First-principles data

Q: What does r2SCAN meta-GGA give for a neutral niobium-on-titanium antisite (Nb_Ti) in TiNbSi₄ [Amm2, no. 38] (supercell size: 30 atoms, reference: pure elements)?
A: The formation energy is 0.6 eV.

Task: estimate the r2SCAN meta-GGA result for the (11-20) surface of Al2O3 [R3m] (6.0 Å film).
Answer: ionization energy 6.9 eV

Q: What does DFT (PBEsol) give for NiAs-type NiTe(10-10) (slab thickness = 3.4 Å)?
A: The work function is 4.4 eV.

Q: What does SevenNet-0+D3(BJ) (machine-learned potential) give for Sc₂TiSiO₇(010) [Cm, no. 8] (slab thickness = 4.4 Å)?
A: The surface energy is 1.6 J/m².